Calculated properties

r2SCAN run on LaNi₄Ga₈ (I4/mmm, #139) finished: CIE 1976 lightness = 77, redness (a*) = 1, colour coordinate b* = 3, chroma C* = 3